At the hybrid DFT (HSE06) level, the Ag-Zr-Au compound AgZr2Au3 (P4/mmm) shows a formation energy of -0.36 eV/atom.
At the hybrid DFT (HSE06) level, C3GeNb3Sn (Pmm2) (remark: doubtful: it includes the strain energy of another functional's geometry) shows a formation energy of 0.23 eV/atom.
According to mBEEF, Ba2TiSnS6 (Fm-3m) has a formation energy of -1.41 eV/atom.
At the DFT-PBEsol level, RbK2P (Fm-3m) shows a formation energy of -0.18 eV/atom.
According to OFR2, the Ta-Ni compound TaNi5 (Cmmm) (remark: doubtful: it includes the strain energy of another functional's geometry) has a formation energy of -0.23 eV/atom.
According to DFT (r2SCAN), As2O2Se2Sr2Te (C2/m) has a formation energy of -1.52 eV/atom.
At the DFT-PBEsol level, BaO3SSr5Te2 (Cm) shows a formation energy of -2.20 eV/atom.
At the DFT (LDA) level, ordered GaAs0.75Sb0.25 (P-4m2) (remark: doubtful: it includes the strain energy of another functional's geometry) shows a formation energy of -0.24 eV/atom.
At the DFT-PBEsol level, AuGaSn (F-43m) shows a formation energy of -0.18 eV/atom.
At the DFT (LDA) level, potassium lead bromide (K2PbBr4) (C2/m) shows a formation energy of -1.63 eV/atom.
At the DFT (r2SCAN) level, aluminum niobium oxide (AlNbO4) (Cmmm) shows a formation energy of -3.02 eV/atom.
According to hybrid DFT (HSE06), gallium aluminum indium phosphide (Ga2AlInP4) (Amm2) has a formation energy of -0.50 eV/atom.
According to hybrid DFT (HSE06), O7Sb2Te2 (C2/m) has a formation energy of -1.02 eV/atom.
At the hybrid DFT (HSE06) level, Mg2In2O5 (R3m) shows a formation energy of -2.04 eV/atom.
According to hybrid DFT (HSE06), CHf3N3V (I4mm) (remark: not the ground state; doubtful: it includes the strain energy of another functional's geometry) has a formation energy of -1.57 eV/atom.
According to DFT (r2SCAN), the Ca-Mg-Y-Zn compound CaMgYZn (P4mm) has a formation energy of -0.21 eV/atom.